First-principles data

At the r2SCAN meta-GGA level, InK<sub>3</sub>C<sub>12</sub>O<sub>12</sub>F<sub>18</sub> (space group P-3, no. 147) shows a mean Bader atomic volume of potassium of 20.7 Å³, a mean Bader atomic volume of indium of 11.9 Å³, a mean Bader atomic volume of carbon of 4.0 Å³, a mean Bader atomic volume of oxygen of 17.4 Å³ and a mean Bader atomic volume of fluorine of 15.7 Å³.
At the r2SCAN meta-GGA level, Sn<sub>2</sub>Ta<sub>5</sub>Si (space group I4/mcm, no. 140) shows a Si 3p electron count per atom (filled states) of 2.9 and a mean energy of the filled silicon 3p states measured from the Fermi level of -4.55 eV.
At the r2SCAN+rVV10 level, C<sub>10</sub>H<sub>6</sub>AgNO<sub>2</sub> (space group P-1, no. 2) shows an electron DOS mass m<sub>de</sub> of 3.4 m_0, a N<sub>C</sub> (300 K) of 1.6e+20 cm^-3, an energy difference between the first and second conduction bands of 0.01 eV, a m<sub>h</sub>* of 8.5 m_0, an effective hole mass for density of states calculations of 9.7 m_0 and an effective density of states in the valence band at room temperature of 7.6e+20 cm^-3.
According to r2SCAN meta-GGA, WTaB<sub>3</sub> (space group Cmcm, no. 63) has an unscreened intraband plasma energy of 5.69 eV, a lowest unscreened intraband plasma energy over electric-field directions of 3.85 eV, a localised surface plasmon Q factor (−ε<sub>1</sub>/ε<sub>2</sub>) for 633 nm light of 0.48, a solar absorptance α<sub>s</sub> (opaque) of 31 %, a T<sub>vis</sub> of a 10 nm film of 17 % and a spectral width of the indefinite-permittivity range of 0.00 eV.
According to r2SCAN shifted to the HSE06 gap, cubic InNbO$_6$Ra$_2$ (space group Fm$\bar{3}$m, no. 225) has a zero-frequency electronic refractive index of 2.09, a high-frequency dielectric constant of 4.39, a refractive index at 589 nm of 2.14, an Abbe number V<sub>d</sub> of 33, a direct optical absorption onset E<sub>onset</sub> at 1 μm⁻¹ of 5.21 eV and a computed energy difference ΔE (absorption onset minus band gap) of 0.14 eV.
According to r2SCAN+rVV10, VTeSe (space group C2/m, no. 12) has a volume per atom of 23.7 Å^3/atom.
According to r2SCAN meta-GGA, Ce5AmN6 (space group C2/m) has a g(E<sub>F</sub>) of 0.87 per eV per atom.
According to r2SCAN meta-GGA, LaNi4P12 (space group Im-3) has a P 3p electron count per atom (filled states) of 3.4 and a mean energy of the filled phosphorus 3p states measured from the Fermi level of -5.21 eV.
At the r2SCAN meta-GGA level, Ir<sub>2</sub>Rh (space group Immm, no. 71) shows a mean Bader atomic volume of rhodium of 12.9 Å³ and a mean Bader atomic volume of iridium of 14.6 Å³.
At the r2SCAN meta-GGA level, Zn<sub>2</sub>Au<sub>4</sub>MgCa (space group R-3m, no. 166) shows a partial DOS of Ca 3d states at E<sub>F</sub> per eV and Ca atom of 0.40, a partial DOS of Au 5d states at E<sub>F</sub> per eV and Au atom of 0.055 and a partial DOS of Zn 3d states at E<sub>F</sub> per eV and Zn atom of 0.005.
According to r2SCAN meta-GGA, Ir<sub>3</sub>Ru<sub>2</sub>Fe (space group P2<sub>1</sub>/m, no. 11) has an average Fe Bader charge of 0.72 e, an average Ru Bader charge of 0.17 e and an average Ir Bader charge of -0.35 e.
According to r2SCAN meta-GGA, beta-Tb has a σ<sub>abs</sub>/V for a small spherical nanoparticle in water at λ = 400–700 nm of 19 μm²/μm³ and a σ<sub>abs</sub>/V for a small spherical nanoparticle in water at λ = 700–1350 nm of 9.8 μm²/μm³.